Computed values

We ran PET-OMat-S (machine-learned potential) on Zn$_{2}$TeS (space group Cm, #8) and found that its E$_{f}$ is -0.61 eV atom⁻¹.
We ran DFT (PBEsol) on GeBiSbSe$_{4}$ (space group I$\bar{4}$m2, #119) and found that its E$_{f}$ is -0.20 eV atom⁻¹.
When HfPd$_{4}$AuZn$_{2}$ (space group R$\bar{3}$m, #166) is calculated with SevenNet-l3i5 (machine-learned potential), the E$_{f}$ is -0.56 eV atom⁻¹.
We ran DFT-LDA on Mn2NiCd (space group P4/mmm) and found that its E$_{f}$ is 0.39 eV atom⁻¹.
We ran RPBE on PtNi3Sn4 (space group R3m) and found that its E$_{f}$ is -0.09 eV atom⁻¹.
We ran DFT (PBE) on Au$_{2}$CuInBi (space group P3m1, #156) and found that its E$_{f}$ is -0.01 eV atom⁻¹.
When GaAlAs$_{2}$ (space group P4/mmm, #123) is calculated with PET-OMat-S (machine-learned potential), the E$_{f}$ is -0.09 eV atom⁻¹.
We ran r2SCAN meta-GGA on cubic SrRuO3 (space group Pm-3m) and found that its E$_{f}$ is -2.03 eV atom⁻¹.